First-principles data

Al4 Co5 W1 in P4/mmm, #123 by PBEsol → K0 216 GPa